DFT results

| Compound | Space group | Method | Bulk modulus B [GPa] |
|---|---|---|---|
| Cd4ZnTe5 | I-4m2 | PET-OMat-S+D3(BJ) (machine-learned potential) | 41 |